formula & functional & remark & reaction energy (each species adsorbed separately) [eV] \\
\hline
surface reaction CCHCCHCC_ads → CCHCC_ads + CHC_ads over Ru(101̄5) & RPBE//rev-vdW-DF2 & not checked against measurements & -0.57 \\